DFT results

| formula | case | method | remark | result |
|---|---|---|---|---|
| step AlI(ad) + H(ad) → Al(ad) + HI(ad) on the Al termination of Al3Ta(110) | - | RPBE//rev-vdW-DF2 | this method puts whole depositions too far uphill; the surface itself rearranges | reaction energy for separately adsorbed reactants and products 0.94 eV |
| scission of SiCl3I* into SiCl3* and I* on the (011) face of PtSi terminated by Si (axes b < a < c) | - | optB88-vdW//rev-vdW-DF2 | not checked against measurements | reaction energy for separately adsorbed reactants and products -1.58 eV |
| clean Si0.75Ge0.25(001)-2×1, strained to the lattice of Si (−1.0%) | reaction C (adatom) + Si (top layer) → C (top layer) + Si (adatom) (an adatom's exchange into the top layer), 2.36 nm² cell | HSE06-D3(BJ)//r2SCAN+rVV10 | not checked against measurements; one random arrangement of the alloy | reaction energy -0.29 eV |
| clean silicon (001) surface with a 2×1 reconstruction | reaction NH3(g) → NH2* + H* (dissociative adsorption) at neighbouring atoms of two dimers in one row (bare Si and bare Si), in-plane supercell area 2.36 nm² | rev-vdW-DF2//r2SCAN+rVV10 | not checked against measurements; the path was followed in a higher electronic state | energy change on going from the separated reactants to the product -1.76 eV |
| the reaction CHNH2* → CHNH* + H* on Si-terminated C49-TiSi2(021) (axes a < c < b) | - | optB88-vdW//rev-vdW-DF2 | not checked against measurements | reaction energy for separately adsorbed reactants and products -0.31 eV |
| scission of SiF2CH3* into SiFCH3* and F* on the (011) face of IrSi terminated by Si (axes b < a < c) | - | r2SCAN+rVV10//rev-vdW-DF2 | not checked against measurements | reaction energy for separately adsorbed reactants and products -0.61 eV |
| reaction MoO2(CH3C(O)CHC(CH2)O)(acac)* → MoO2(acac)* + CH3C(O)CHC(CH2)O* on Mo(111) | acac: acetylacetonate | RPBE//rev-vdW-DF2 | this method puts whole depositions too far uphill | reaction energy for separately adsorbed reactants and products -0.61 eV |
| otherwise adsorbate-free Si(001)-(2×1) | reaction Br* + H* → HBr(g) (recombinative desorption) at neighbouring atoms of two dimers in one row (Ge-Br and Ge-H), in-plane supercell area 2.36 nm² | RPBE//r2SCAN+rVV10 | not checked against measurements; a state with two lone dangling bonds may have a lower, spin-polarized form | reaction energy ΔEr to the isolated products 1.18 eV |
| the reaction HCOOH* → CHOH* + O* on Ru(0001) precovered with 9.8 CO per nm² | 1.02 nm² cell | r2SCAN+rVV10//rev-vdW-DF2 | not checked against measurements | reaction energy for separately adsorbed reactants and products -0.02 eV |
| OH-functionalized 4H-SiC(0001) with one group on each top-layer Si atom | reaction OH* + BuSH → SBu* + H2O (BuSH = butanethiol), in-plane cell area 0.98 nm² | rev-vdW-DF2//r2SCAN+rVV10 | not checked against measurements; on the hexagonally stacked one of this polytype's two terraces | ΔEr for forming the adsorbed products from the non-interacting reactants 0.53 eV; reaction energy between isolated reactants and isolated products 0.81 eV; energy required to desorb the gaseous product 0.28 eV |
| Co–C2H4 bond cleavage in adsorbed Co(C2H4), giving Co* + C2H4*, on Co(0001) | - | rev-vdW-DF2 | this method puts whole depositions too far uphill | reaction energy for separately adsorbed reactants and products 0.06 eV |
| hydroxylated m-ZrO2(-111) surface (4.5 bridging OH/nm²) | reaction [C4H10O3P]H* + Hf(NMe2)4 → [C4H10O3P]Hf(NMe2)3* + HNMe2 (Hf(NMe2)4 = tetrakis(dimethylamido)hafnium) at a full inhibitor layer of butylphosphonic acid (bound by BuPO3H2 + OH* → PC4H10O3* + H2O; 4.5 per nm²), less one molecule per cell,, in-plane cell area 1.33 nm² | HSE06-D3(BJ)//r2SCAN+rVV10 | not checked against measurements; a chelated product may be lower; the reference layer relaxed to a lower form | ΔEr for forming the adsorbed products from the non-interacting reactants -1.86 eV; reaction energy between isolated reactants and isolated products -1.15 eV |
| surface reaction Co(C2H5)Cl* + H* ⟶ CoCl* + C2H6* on the Al/Co-terminated CoAl(110) slab | - | RPBE//rev-vdW-DF2 | this method puts whole depositions too far uphill; the program warned about an electronic state | reaction energy for separately adsorbed reactants and products -0.51 eV |
| reaction Ti(Cp)* + H* → Ti* + CpH* on Si-terminated TiSi(210) (axes b < c < a) | - | r2SCAN+rVV10//rev-vdW-DF2 | this method puts whole depositions too far uphill | reaction energy for separately adsorbed reactants and products 2.37 eV |
| OH-terminated amorphous HfO2 (6.7 OH nm⁻²) | reaction [C4H10O3Si]H* + HfCp(NMe2)3 → [C4H10O3Si]Hf(C5H5)(NMe2)2* + HNMe2 (HfCp(NMe2)3 = (cyclopentadienyl)tris(dimethylamido)hafnium) at a full inhibitor layer of butyltrihydroxysilane (bound by Si(nBu)(OH)3 + OH* → SiC4H11O3* + H2O; 4.2 per nm²), in-plane cell area 1.19 nm² | HSE06-D3(BJ)//r2SCAN+rVV10 | not checked against measurements; one patch of a glass that a learned potential made; the reference layer relaxed to a lower form; the separated products may be too high | reaction energy between isolated reactants and isolated products -0.70 eV |
| splitting of chemisorbed Al(CH2CHCH2) into a aluminum adatom and adsorbed CH2CHCH2 on IrAl(110) with a mixed aluminum/iridium termination | - | r2SCAN+rVV10//rev-vdW-DF2 | this method puts whole depositions too far uphill | reaction energy for separately adsorbed reactants and products -0.14 eV |
| SiBr2I* → SiBr2* + I* on the Si-terminated tetragonal WSi2(112) surface | - | optB88-vdW//rev-vdW-DF2 | not checked against measurements | reaction energy for separately adsorbed reactants and products -0.44 eV |
| otherwise H-covered Ge(001)-2×1 | reaction SiH3* + H* → SiH2* + H2(g) (elimination from an adsorbed fragment; the group's H leaves with the other site's H) at the two atoms of one dimer (Ge-SiH3 and Ge-H), 2.56 nm² cell | rev-vdW-DF2//r2SCAN+rVV10 | not checked against measurements; the path's product lies well above the lowest | ΔEr to the adsorbed product state, prior to desorption 2.12 eV |
| reaction Rh(Me-amd)(CO)2* + O* → Rh(CH3NC(CH3)NCH2)(CO)2* + OH* on Rh(111) | Me-amd: N,N'-dimethylacetamidinate | RPBE//rev-vdW-DF2 | this method puts whole depositions too far uphill; a bond is so stretched that an adsorbate may be little more than its pieces; a ligand is bound by another atom than usual | reaction energy for separately adsorbed reactants and products 0.41 eV |
| clean (110) facet of W | reaction [C5H7O2]* + MoCl5 → Cl* + [C5H7O2]MoCl4* at a full inhibitor layer of acetylacetone (enol) (bound by Hacac → C5H7O2* + ½ H2; 2.7 per nm²), in-plane cell area 1.48 nm² | r2SCAN+rVV10 | not checked against measurements; other bonds change too | ΔEr for forming the adsorbed products from the non-interacting reactants -2.00 eV |
| surface reaction RuCl4(ads) + AlCl2(ads) → AlCl3(ads) + RuCl3(ads) on Al-terminated RuAl(100) | - | r2SCAN+rVV10//rev-vdW-DF2 | this method puts whole depositions too far uphill; a bond is so stretched that an adsorbate may be little more than its pieces | reaction energy for separately adsorbed reactants and products -0.63 eV |
| ligand-loss step Al(N(CH3)2)3I(ad) → Al(N(CH3)2)2I(ad) + N(CH3)2(ad) on the Al/Sc-terminated Al3Sc(111) slab | - | rev-vdW-DF2 | this method puts whole depositions too far uphill | reaction energy for separately adsorbed reactants and products -0.12 eV |
| β-Si3N4(0001) with 6.0 OH/nm² and 6.0 NH/nm² | reaction O-H* + MoO2(acac)2 → O-MoO2(acac)* + Hacac (MoO2(acac)2 = bis(acetylacetonato)dioxomolybdenum), in-plane cell area 1.50 nm² | optB88-vdW//r2SCAN+rVV10 | not checked against measurements; the slab has a lower form | ΔEr for forming the adsorbed products from the non-interacting reactants -1.23 eV; reaction energy between isolated reactants and isolated products -0.42 eV; energy required to desorb the gaseous product 0.81 eV |
| AlN(10-10), with one NH2 on each top Al and one H on each top N | reaction N-AlMe2* + NH2 → N-AlMe(CH2)* + NH3 (hydrogen abstraction by a radical; following N-H* + AlMe3 → N-AlMe2* + CH4; the grafted Al is bonded to one N and one NH2 of the surface), 0.93 nm² cell | rev-vdW-DF2//r2SCAN+rVV10 | not checked against measurements | reaction energy with reactants and products at infinite separation -0.55 eV; reaction energy from isolated reactants to adsorbed products (before desorption) -0.74 eV; volatile by-product desorption energy 0.19 eV |
| bare Cu(111) | reaction [C2H3O2]* + Ta(NMe2)5 → NMe2* + [C2H3O2]Ta(NMe2)4* (Ta(NMe2)5 = pentakis(dimethylamido)tantalum) at a full inhibitor layer of acetic acid (bound by AcOH → C2H3O2* + ½ H2; 6.7 per nm²), less one molecule per cell,, 1.48 nm² cell | optB88-vdW//r2SCAN+rVV10 | not checked against measurements; a product has no bond to the surface, and might desorb; a surface atom is drawn up, over an unknown barrier | ΔEr for forming the adsorbed products from the non-interacting reactants -1.05 eV |
| OH-terminated amorphous TiO2 (4.1 OH nm⁻²) | reaction O-H* + MoO2Cl2 → O-MoO2Cl* + HCl at a full inhibitor layer of butylphosphonic acid (bound by BuPO3H2 + OH* → PC4H10O3* + H2O; 3.4 per nm²), less one molecule per cell,, in-plane cell area 1.46 nm² | optB88-vdW//r2SCAN+rVV10 | not checked against measurements; one patch of a glass that a learned potential made; the reference layer relaxed to a lower form; the separated products may be too high | reaction energy between isolated reactants and isolated products 1.00 eV |
| elementary step CHNH* → CH* + NH* over silicon-terminated ZrSi2(021) indexed with c < a < b | - | optB88-vdW//rev-vdW-DF2 | not checked against measurements | reaction energy for separately adsorbed reactants and products -1.28 eV |
| CH2CH* dissociation to CH2* + CH* on Mo5Si3(110)-Si | - | r2SCAN+rVV10//rev-vdW-DF2 | not checked against measurements | reaction energy for separately adsorbed reactants and products -0.21 eV |
| elementary step *CHNH → *HCN + *H on tetragonal-phase MoSi2(110) with mixed Mo/Si termination | - | RPBE//rev-vdW-DF2 | not checked against measurements | reaction energy for separately adsorbed reactants and products 0.34 eV |
| SiHF3* ⟶ SiF3* + H* at the Si-terminated (011) facet of RhSi (MnP structure type, lattice constants b < a < c) | - | rev-vdW-DF2 | not checked against measurements | reaction energy for separately adsorbed reactants and products -0.94 eV |
| loss of one Cl atom from adsorbed AlCl2F to the surface, forming AlClF* and Cl*, on Al-terminated Al3Ti(110) | - | RPBE//rev-vdW-DF2 | this method puts whole depositions too far uphill | reaction energy for separately adsorbed reactants and products 0.21 eV |
| the reaction RuO(OH)* → RuO* + OH* on Ru/Si-terminated CsCl-type RuSi(110) | - | rev-vdW-DF2 | this method puts whole depositions too far uphill | reaction energy for separately adsorbed reactants and products 0.31 eV |